DFT results

Si vacancy with added 4 H near the interface of pseudomorphic Si0.75Ge0.25 on Si(001), within Si0.75Ge0.25, 3.4 Å from interface no. 1
functional: HSE06
remark: one site in one model; a nearby site is lower; a lower state of another sort isn't counted; not checked against measurements
binding energy of 4 H relative to free atoms (positive = bound), in charge state 0 before and after: 11.84 eV
binding energy relative to 4 atomic H (positive if bound), EF = 0 at the Si0.75Ge0.25 VBM: 11.84 eV

Si vacancy with added 4 H near the interface of Si4O5N2 on Si(001), located in Si, interface 1 at a distance of 1.0 Å
functional: r2SCAN
remark: one site in one model; the defect moves or rebonds away from this site; not checked against measurements
binding energy of 4 H relative to free atoms (positive = bound), in charge state +1 before and after: 10.51 eV

Si vacancy with added 4 H near the interface of Si3N4 on Si(001), located in Si, interface 1 at a distance of 3.8 Å
functional: HISS
remark: one site in one model; the defect moves or rebonds away from this site; includes a wider rearrangement of the stack; the carrier is trapped on other atoms nearby; not checked against measurements
binding energy of 4 H relative to free atoms (positive = bound), in charge state 0 before and after: 12.27 eV
binding energy relative to 4 atomic H (positive if bound), Fermi level at the center of the Si bandgap: 12.27 eV